1. wurtzite GaN, fluorine on the nitrogen site next to iron on the gallium site, charge +2, spin 5/2, about Cs symmetry, nucleus: F with 1 Fe at 2.10 Å and 3 Ga at 2.21 to 2.31 Å, part of the defect, 2.1 Å from the atom with the most spin: r²SCAN on HSE06 geometries (remark: in a test radical the isotropic part was over 25% off the all-electron value) isotropic ¹⁹F hyperfine coupling a 73.3 MHz, axial ¹⁹F hyperfine coupling b (A∥ = a + 2b) 16.6 MHz
2. monoclinic ZrO2 (P21/c), F on O's site next to F on O's site, charge +1, spin 1/2, on the O site with 3 Zr at a mean 2.09 Å and the O site with 3 Zr at a mean 2.09 Å, about C1 symmetry, nucleus: F with 3 Zr at 2.15 to 2.29 Å, part of the defect, 2.21 Å from the atom with the most spin: r²SCAN on HSE06 geometries (remark: in a test radical the isotropic part was over 25% off the all-electron value) isotropic ¹⁹F hyperfine coupling a 22.3 MHz, axial ¹⁹F hyperfine coupling b (A∥ = a + 2b) 21.6 MHz